Calculated properties

Q: What does r2SCAN+D4 give for SbOCl (antimony oxychloride) (P2_1/m, no. 11)?
A: The density is 4.18 g/cm³ and the energy above competing phases is 30 meV/atom.
When SbOCl (P21/c) is measured, the density is 4.31 g/cm³.

Task: estimate the DFT (r2SCAN) result for MoNb2TiN4 (P-6m2, no. 187).
Answer: density 7.71 g/cm³, cohesive energy 6.48 eV/atom and states at Fermi level 0.22 per eV per atom

Task: estimate the DFT-PBE result for BiSc2 (I4/mmm, no. 139).
Answer: density 6.65 g/cm³, energy above competing phases 39 meV/atom, cohesive energy 4.11 eV/atom and states at Fermi level 1.41 per eV per atom

Q: What does r2SCAN+rVV10 give for Cs2LiRhCl6 (Fm-3m)?
A: The density is 3.91 g/cm³ and the cohesive energy is 3.46 eV/atom.

Task: estimate the r2SCAN+rVV10 result for ClO3F (R3m, no. 160).
Answer: density 2.16 g/cm³, energy above competing phases 77 meV/atom and cohesive energy 2.34 eV/atom
In the lab, ClO3F (tetragonal) shows a density of 2.18 g/cm³ (at liquid air temperature, X-ray diffraction).

Q: What does DFT (r2SCAN) give for WAgO3 (Pm-3m, no. 221)?
A: The density is 9.54 g/cm³, the energy above competing phases is 242 meV/atom, the cohesive energy is 5.48 eV/atom and the states at Fermi level is 0.22 per eV per atom.

Task: estimate the DFT-PBEsol result for MgHfOs2 (Fm-3m).
Answer: density 15.33 g/cm³ and states at Fermi level 1.02 per eV per atom

Q: What does DFT (r2SCAN) give for OsLiAs (P4/nmm, no. 129)?
A: The density is 9.12 g/cm³, the energy above competing phases is 140 meV/atom, the cohesive energy is 4.51 eV/atom and the states at Fermi level is 0.31 per eV per atom.

Task: estimate the r2SCAN+rVV10 result for ZnIn2Te4 (zinc indium telluride) (P-42m, no. 111).
Answer: density 5.71 g/cm³ and cohesive energy 2.90 eV/atom
When ZnIn2Te4 (defect chalcopyrite, I-4) is measured, the density is 5.83 g/cm³.

Task: estimate the DFT (r2SCAN) result for Pt5Ba (P6/mmm, no. 191).
Answer: density 15.90 g/cm³, energy above competing phases -90 meV/atom, cohesive energy 5.64 eV/atom and states at Fermi level 0.50 per eV per atom
Measurements on it find a density of 16.21 g/cm³ (CaCu5 type, X-ray density, X-ray powder diffraction).

Q: What does r2SCAN+rVV10 give for K2B4O7 (P-1)?
A: The density is 2.37 g/cm³, the energy above competing phases is 25 meV/atom and the cohesive energy is 6.19 eV/atom.

Q: What does r2SCAN+rVV10 give for SnCsIBr2 (P4/mbm, no. 127)?
A: The density is 4.46 g/cm³, the energy above competing phases is 7 meV/atom and the cohesive energy is 2.99 eV/atom.

Q: What does DFT-PBEsol give for ThTe (thorium monotelluride) (Pm-3m, no. 221)?
A: The density is 10.88 g/cm³ and the states at Fermi level is 0.47 per eV per atom.
Measurements on ThTe (Pm-3m) find a density of 10.61 g/cm³ (CsCl type, X-ray density).

Task: estimate the DFT (r2SCAN) result for Ti3O (R-3, no. 148).
Answer: density 4.87 g/cm³, energy above competing phases -23 meV/atom and states at Fermi level 0.36 per eV per atom

Task: estimate the DFT (r2SCAN) result for Be2Tc (Fd-3m, no. 227).
Answer: density 6.65 g/cm³, energy above competing phases 9 meV/atom, cohesive energy 5.03 eV/atom and states at Fermi level 0.41 per eV per atom

Q: What does r2SCAN+D4 give for SbF4 (C2, no. 5)?
A: The density is 4.07 g/cm³ and the energy above competing phases is 14 meV/atom.